Calculated properties

r2SCAN meta-GGA predicts that MnH6C2P2O6 (P-1) has a phonon MFP at 50% of cumulative κ_L at 300 K from the Boltzmann transport equation with r2SCAN of 20.7 nm and a four-phonon contribution to the total scattering rate of heat-carrying phonons at 300 K (BTE, r2SCAN) of 23.6 %.
r²SCAN+rVV10 predicts that Cu₃GaTe₄ (Pmn2₁) has a phonon MFP at 50% of cumulative κ_L at 300 K from the Boltzmann transport equation with r2SCAN of 108.3 nm and a four-phonon contribution to the total scattering rate of heat-carrying phonons at 300 K (BTE, r2SCAN) of 19.7 %.
r2SCAN meta-GGA gives rhombohedral bismuth ferrite a phonon MFP at 50% of cumulative κ_L at 300 K from the Boltzmann transport equation with r2SCAN of 35.4 nm and a four-phonon contribution to the total scattering rate of heat-carrying phonons at 300 K (BTE, r2SCAN) of 16.8 %.
r2SCAN meta-GGA gives Ca₂FeTaO₆ (P2₁/m) a phonon MFP at 50% of cumulative κ_L at 300 K from the Boltzmann transport equation with r2SCAN of 22.0 nm and a four-phonon contribution to the total scattering rate of heat-carrying phonons at 300 K (BTE, r2SCAN) of 6.6 %.